Computed values

crystal & space group & case & theory & average DOS within approximately ±0.2 eV of the Fermi level [states/eV per atom] \\
\hline
dinickel silicide (Ni$_{2}$Si) & P4/nmm & (100) face, film 8.5 angstroms in thickness & LDA & 0.386 \\